Computed values

Calculations on a Ga atom (with a share of the trapped electrons; neighbours O at 1.91, 1.92 and 1.95 Å; nearest metal In at 2.67 Å; 1.71 Å from the defect) at an O vacancy with one H 3.5 Å away (charge -1; as H on metal; the missing O was bonded to 1 In and 2 Ga; the metals nearest to the vacant site are In at 1.5 Å, Ga at 1.7 Å, In at 2.6 Å, Ga at 2.9 Å and Ga at 3.2 Å) in amorphous indium gallium zinc oxide with an atomic ratio of In:Ga:Zn = 1:2:1 with HSE06 on r²SCAN geometries (remark: such values missed their lab check; a learned potential made the glass; metals trap two of the electrons, and in HSE06 such forms are almost never as stable as charge +1; the sign means little, as η is near 1) yield a ⁷¹Ga quadrupole coupling C_Q (eQV_zz/h) of 27.1 MHz and an EFG tensor asymmetry of 0.84.
Calculations on the reaction Co(Me-amd)2* → Co(Me-amd)* + Me-amd* on Co(0001) (Me-amd: N,N'-dimethylacetamidinate) with r²SCAN+rVV10//rev-vdW-DF2 (remark: the same calculation in rev-vdW-DF2 missed its lab check; its magnetic state may differ from rev-vdW-DF2's; may be bound too weakly, as this method favours another spin) yield an energy barrier for the surface reaction from the adsorbed initial state of 0.67 eV and a transition-state energy referenced to the vapour-phase reactant of -2.89 eV.
With r²SCAN-D4//ωB97X-D3(BJ), we obtain for the product complex of the gas-phase ligand exchange Mo((CH3)3CN)2(N(CH3)2)2 + SiH2Cl2 → MoH((CH3)3CN)2(N(CH3)2) + SiHCl2N(CH3)2 (singlet spin state) (remark: not checked against measurements) a relative enthalpy at 298 K (vs. separated reactants) of -47.0 kJ/mol.
Calculations on a La substitutional on Zr paired with an O-site vacancy in monoclinic ZrO₂ (charge 0, spin 1/2, on the O site with 3 Zr at a mean 2.09 Å, about C1 symmetry, nucleus: Zr with 6 O at 2.03 to 2.28 Å, with the most spin) with HSE06 (remark: not checked against measurements; the sign means little, as η is near 1) yield an e²qQ/h (⁹¹Zr) of 45.9 MHz and an asymmetry parameter of the electric-field-gradient (EFG) tensor of 0.91.
Calculations on the reaction Si3H8* + Cl* → SiH3SiH2SiH2* + HCl* on Si-terminated Mo3Si(110) precovered with 8.9 Cl per nm² (1.35 nm² cell) with harmonic transition-state theory on optB88-vdW//rev-vdW-DF2 (remark: the same calculation in rev-vdW-DF2 missed its lab check on clean surfaces' barriers; the surface itself rearranges; the layer rearranges into a higher form than its reference, and a lower one may exist; an adsorbed state may be short-lived; the barrier may be too high, as the path starts above the reactants' lowest state) yield a log10 of the reverse rate coefficient in s⁻¹ per surface site at 300 °C, for unit coverages of the reacting species of -20.3.
With r²SCAN+rVV10, we obtain for the band of the antisymmetric Rh-O stretch of O bonded to three Rh (2 modes per cell) at the reacting site after the step OMe* → O* + CH3* (earlier: OMe is adsorbed alone) on bare Rh(111) surface (A_cell = 1.0 nm²) (remark: the product may have lower forms) a mean bond length ⟨r⟩ of the stretching bonds of 1.987 Å and a Cartesian IFC between the bonded atoms in the bond direction of 8.5 eV/Å².
Calculations on one HCl molecule in amorphous GeSe2 with r²SCAN on r²SCAN+rVV10 geometries (remark: not checked against measurements; a learned potential made the glass; in some cells the gas only turns or shifts at the saddle, or the barrier is only a lower bound for its path, or a lower path may be missing, or the top is approximate, as no saddle converged, or one of the path's saddles is unconfirmed, so the barrier may be too low) yield a median of E_TS − E_gas for permeation over 5 cells (TS: highest point of the easiest path through the glass, gas: free-gas reference state) of 0.76 eV.
With r²SCAN+rVV10, we obtain for a 2-atom Sb cluster on bare WC(0001), ending in W (lowest flat-lying form) a d_min(Sb-Sb) in the cluster of 3.27 Å, a shortest distance to a surface W atom of 2.72 Å, a Σq_Bader over the cluster atoms of -0.60 e, a net spin magnetisation of the cluster by Hirshfeld partitioning of 0.0 Bohr magnetons and a cluster–support adhesion energy, E_adh (gas-phase cluster fixed in the adsorbed geometry as reference, positive for binding) of 7.85 eV.
Calculations on one Ar atom in amorphous Ta3N5 (at one cell's bottleneck, in a ring of 5 Ta and 5 N atoms, centred 1.58 Å from the nearest atom of the undisturbed glass, closest contact Ar to N 2.49 Å) with rev-vdW-DF2 on r²SCAN+rVV10 geometries (remark: not checked against measurements; a learned potential made the glass; bonds of the glass change; a lower path may be missing) yield an E_a for permeation (highest transition state on the easiest route through the glass vs. the free gas) of 6.58 eV and an E_TS − E_min for diffusion (TS: highest point of the easiest path through the glass, min: lowest-energy site) of 5.47 eV.
With rev-vdW-DF2, we obtain for hydrogen interstitial in the subsurface region of Al₃Ti(110) (Al-terminated) (10.0 H/nm² adlayer (7 per cell), weakest-bound atom placed in its most stable position 2.15 to 5 Å beneath the surface, all others adsorbed) a height of the hydrogen atom over the uppermost atoms of the pristine surface of -3.89 Å, a nearest H–Ti separation of 1.80 Å, a nearest H–Al separation of 1.97 Å, a distance from H to its nearest H neighbor in the adlayer of 4.33 Å and a q_Bader(H) of -1.07 e.
With harmonic transition-state theory on RPBE//rev-vdW-DF2, we obtain for cleavage of Ni(CH₂CHCH₂)₂* into Ni(CH₂CHCH₂)(CH₂CCH₂)* + H* on a NiSi₂(111) slab terminated by Si and pre-covered by 5.2 CH₃ per nm² (lateral cell area: 1.15 nm²) (remark: the surface itself rearranges; may be too fast, as any rise to the separated fragments isn't counted; the reactant is unbound in this method, so this means little) a log10(k_f/s⁻¹) at 200 °C of -4.6, a log10(k_f/s⁻¹) at 300 °C of -1.5 and a log10(k_f/s⁻¹) at 400 °C of 0.7.
Calculations on a surface O atom (bonded to Hf, and to Hf of the adsorbate; 0.3 Å below the adsorbate-free surface's top heavy atom) beside the adsorbed product of the step O-H* + O-HfCl3* → (O)2HfCl2* + HCl (earlier: HfCl4 binds at O-H and loses Cl as HCl) on amorphous HfO2 with 6.7 OH per nm² (coverage 0.84 per nm²) with r²SCAN on r²SCAN+rVV10 geometries (remark: one small patch, and a learned potential made the glass; the product may have lower forms) yield an atoms-in-molecules (AIM) charge on O in the ground state of -1.19 e and a Bader charge of O with the core hole (hole charge included) of -0.71 e.
With PBEsol ΔSCF on r²SCAN+rVV10 geometries, we obtain for an O atom (in C5HCuF6O2; bonded to C and Cu; one of 2 alike) of the adsorbed product of the step Si-H* + Cu(hfac)2 → Si-Cu(hfac)* + Hhfac on Si(100)-(2×1), with one H on each dimer atom (coverage 0.85 per nm²) (remark: not checked against measurements; the product may have lower forms; less sure, as electrons probably drifted into a level that the hole pulls down) an oxygen 1s core-electron binding energy shift (ΔCEBE) from O bonded to 2 H in gaseous H₂O of -3.53 eV.
Calculations on the reaction Si-N + H2 → Si-H + H-N of one molecule with one Si-N bond in amorphous phase of Si₄O₅N₂ (N bound to 3 Si is displaced from Si with 1 O and 3 N ligands, at a single representative 1.71 Å bond forming Si–N–Si angles of 113° and 119°) with rev-vdW-DF2 on r²SCAN+rVV10 geometries (remark: barely checked against measurements; a learned potential made the glass; probably about 0.2 eV too low, to judge by coupled cluster on molecules; the attacked bond doesn't fully break) yield a ΔE‡ (relative to the separated gas molecule and glass) of 2.57 eV and an E_act with respect to the molecule's most favorable state next to the bond of 2.62 eV.
With harmonic transition-state theory on r²SCAN+rVV10//rev-vdW-DF2, we obtain for the surface reaction Co(CH₂CHCH₂)(CO)₃(a) → Co(CH₂CHCH₂)(CO)₂(a) + CO(a) on Si-terminated CoSi₂(111) with I preadsorbed at 6.1 atoms nm⁻² (lateral cell area: 1.49 nm²) (remark: the same calculation in rev-vdW-DF2 missed its lab check on clean surfaces' barriers; the barrier may be far too high, as the path may not begin at the reactant's lowest pose; the layer rearranges into a higher form than its reference, and a lower one may exist; the search may have missed a lower arrangement of the layer; no saddle was found on the path; may be too fast, as any rise to the separated fragments isn't counted) a log10(k_f/s⁻¹) at 200 °C of 9.3, a log10(k_f/s⁻¹) at 300 °C of 9.9, a log10(k_f/s⁻¹) at 400 °C of 10.4 and a log10 of the unblocked reaction probability per gas-surface encounter at 300 °C (no blocking by the layer) of -3.2.
With HSE06, we obtain for a Co substitutional on Al in 2H-AlN (charge -2, spin 1, about C1 symmetry, nucleus: Al with 4 N at 1.81 to 1.94 Å, 3.01 Å from the atom with the most spin) an e²qQ/h of ²⁷Al of -8.13 MHz, an asymmetry parameter of the electric-field-gradient (EFG) tensor of 0.60 and a Voronoi spin population of the atom of -0.004 electrons.
With RPBE on rescaled rev-vdW-DF2 geometries, we obtain for adsorbed H on the (100) surface of ferromagnetic Ni (1.8 H atoms per nm², energetically preferred site) (remark: the same calculation in rev-vdW-DF2 missed its lab check on pure metals) a H binding energy on the surface relative to half a gas-phase H₂ molecule (negative if exothermic) of -0.34 eV.
With harmonic transition-state theory on optB88-vdW//rev-vdW-DF2, we obtain for Hf(NH₃)Cl₄* → HfCl₄* + NH₃* on Hf/N-terminated HfN(100) (remark: the same calculation in rev-vdW-DF2 missed its lab check on barriers; no saddle was found on the path) a log10(k_f/s⁻¹) at 200 °C of 4.0, a log10(k_f/s⁻¹) at 300 °C of 6.3, a log10(k_f/s⁻¹) at 400 °C of 7.9 and a log10 of the reverse rate coefficient in s⁻¹ per surface site at 300 °C, for unit coverages of the reacting species of 6.9.
Calculations on the removal of one surface atom as AlI3(g) on I/Al(100) with 3.1 I atoms nm⁻² adsorbed on the originally clean surface (A = 1.27 nm² per surface cell) with RPBE//r²SCAN+rVV10 (remark: not checked against measurements; a rebuilt layer, which a real surface needn't reach; an upper bound) yield a minimum removal energy over the sites sampled, any ligands coming from the surface of 0.84 eV.
Calculations on a C atom (in a molecule with no bond to the surface; bonded to O and 2 C; one of 6 alike) of intact adsorbed Ir(acac)3 on hydroxylated α-Al2O3(0001), with 15.3 bridging OH per nm² (coverage 0.73 per nm²) with r²SCAN ΔSCF on r²SCAN+rVV10 geometries (remark: not checked against measurements) yield a core-level C 1s binding-energy shift (relative to C bonded to O and 2 C in gaseous Ir(acac)3) of -0.46 eV, an initial-state part of the C 1s shift (relative to C bonded to O and 2 C in gaseous Ir(acac)3) of 0.07 eV and a final-state (screening) part of the C 1s shift (relative to C bonded to O and 2 C in gaseous Ir(acac)3) of -0.53 eV.
With r²SCAN+rVV10//rev-vdW-DF2, we obtain for Ir(cod)Cp adsorbed on Ir(211) precovered with 7.7 CO per nm² (1.82 nm² cell, cod: 1,5-cyclooctadiene) (remark: the same calculation in rev-vdW-DF2 missed its lab check on clean surfaces) a formation energy (against Ir(cod)Cp(g)) of -2.08 eV.
Calculations on the reaction H2O → OH* + H* (dissociative adsorption) on clean TiN(100) (lateral cell area of 1.16 nm²) with transition-state theory on RPBE//r²SCAN+rVV10 (remark: r2SCAN+rVV10 missed its lab check on barriers; its electronic state is in doubt) yield a log rate (base 10, s⁻¹ per free site) with the gas at 1 Torr as the initial state, at 200 °C of -0.3, a log rate (base 10, s⁻¹ per free site) with the gas at 1 Torr as the initial state, at 300 °C of 0.2 and a log rate (base 10, s⁻¹ per free site) with the gas at 1 Torr as the initial state, at 400 °C of 0.5.
With optB88-vdW//rev-vdW-DF2, we obtain for CH₃CH₂CH₃ adsorbed on the ZrAl₃(110) surface, D0₂₃ structure, Al-terminated (remark: the same calculation in rev-vdW-DF2 missed its lab check on binding energies) a ΔG_ads (harmonic approximation, 200 °C, 10 Pa) of 0.71 eV, a ΔG_ads (harmonic approximation, 300 °C, 10 Pa) of 0.92 eV and a ΔG_ads (harmonic approximation, 400 °C, 10 Pa) of 1.13 eV.
With r2SCAN, we obtain for a vacant As site near the interface of Al₂O₃ with As-terminated In₀.₅Ga₀.₅As(001) (at 9.7 Å into In₀.₅Ga₀.₅As off interface 1, the As-terminated In₀.₅Ga₀.₅As (001) upper face bordering Al₂O₃, with bonds to 2 Ga and 2 In) (remark: one site in one model; one charge is only metastable; not converged with the cell's size; the same calculation in HSE06 missed its lab check) a Fermi level position above the In₀.₅Ga₀.₅As VBM where the stable charge state changes between +1 and -1 of 0.45 eV, a Fermi level position above the In₀.₅Ga₀.₅As VBM where the stable charge state changes between 0 and -1 of 0.42 eV and a Fermi level position above the In₀.₅Ga₀.₅As VBM where the stable charge state changes between -1 and -2 of 0.84 eV.
Calculations on a surface Si atom (bonded to 3 C, and to Cl of the adsorbate; level with the adsorbate-free surface's top heavy atom) beside reacted HCl (split into Cl (on Si) and H (on C)) on bare 4H-polytype SiC(11-20) (coverage 0.93 × 10¹⁴ cm⁻²) with r²SCAN+rVV10 (remark: other products may be lower) yield a smallest bond length d(Si–C) of 1.81 Å, a max. Si-C bond distance of 1.95 Å and an interatomic distance of the Si-Cl bond (substrate to adsorbate) of 2.09 Å.
With LAK on r²SCAN geometries, we obtain for an O atom (bonded to 1 In and 2 Ga; 2.35 Å from the defect) at an O vacancy holding one H (charge -1; as H on metal; the missing O was bonded to 1 In, 1 Ga and 2 Zn; nearest metals Ga at 1.8 Å, Zn at 2.1 Å, In at 2.4 Å, Zn at 2.7 Å and Ga at 3.2 Å) in amorphous indium gallium zinc oxide with an atomic ratio of In:Ga:Zn = 3:2:1 (remark: such values missed their lab check; a learned potential made the glass; it may ionize in a larger cell; metals trap two of the electrons, and in HSE06 such forms are almost never as stable as charge +1) a ¹⁷O quadrupole coupling constant (C_Q) of -4.76 MHz.
Calculations on an O atom (bonded to 3 Ga at 1.83 to 1.89 Å) in Ga₂O₃ (amorphous) (quenched sample no. 7, free of defects) with r2SCAN (remark: such values missed their lab check; a learned potential made the glass) yield a ¹⁷O quadrupole coupling constant (C_Q) of 4.89 MHz and an EFG tensor asymmetry of 0.46.
With DD-r²SCAN, we obtain for a Zn substitutional on Ti in rutile TiO₂ (total magnetization (μB): 0 for q = 0, 1 for q = -1, metastable minimum for q = -1) (remark: one charge is never the lowest (negative U); depends on the cell's size) a trap level E_t − E_v (-/0) of 3.09 eV and a trap depth E_c − E_t (-/0) of 0.39 eV.
With ωB97M-V with measured sublimation enthalpies and rev-vdW-DF2's formation energy of the solid, we obtain for the reaction 3 Al(CH3CH(CH2)CH3)3(g) + Ni(EtCp)2(g) → NiAl3(s) + 2 cyclo[C(CHCH3)CHCHCHCH](g) + 9 CH3C(CH2)CH3(g) + 11/2 H2(g) (remark: this method missed its lab check) an enthalpy change of the reaction at 298 K of 6.19 eV.
Calculations on B on Ga's site next to a vacancy of As in zinc-blende GaAs (space group F-43m) (charge +1, Cs symmetry, local vibrational mode: the highest of 3) with PBEsol at r²SCAN's lattice yield a harmonic vibrational frequency (64-site supercell, single k-point) of 628 cm⁻¹.
Calculations on a near-interface Si vacancy, SiO₂ on the polar faces of 4H SiC, model no. 3 (4H-SiC (0001) (Si face) against SiO₂, interface 1, 0.6 Å deep on the 4H-SiC side, C_3O_1 site) with HSE06 (remark: one site in one model; the defect moves or rebonds away from this site; includes a wider rearrangement of the stack; its rebonding leaves an atom further out short of a bond; a broken-symmetry spin state; this method missed its lab check) yield an E(+2/+1) − E_V in terms of the 4H-SiC valence band edge of 1.34 eV, an E_C − E(+2/+1) for 4H-SiC of 1.80 eV, a defect level (+2/+1) above E_V of a-SiO₂ of 3.85 eV, a (+2/+1) charge transition level below the CBM of amorphous SiO₂ of 3.62 eV, an E(+1/0) − E_V in terms of the 4H-SiC valence band edge of 1.86 eV and an E_C − E(+1/0) for 4H-SiC of 1.28 eV.
With r²SCAN+rVV10 + harmonic transition-state theory on rescaled rev-vdW-DF2 geometries and vibrations, we obtain for O out-diffusion at the Ru(0001) surface (10.5 oxygen adatoms per square nanometer (6 per cell), all left on the surface but the most weakly bound, which reaches its best buried site no deeper than 2.15 Å from its best site 2.15 to 4.3 Å down) (remark: not checked against measurements) a log₁₀(k/s⁻¹) at 200 °C of -1.1, a log₁₀(k/s⁻¹) at 300 °C of 1.4 and a log₁₀(k/s⁻¹) at 400 °C of 3.2.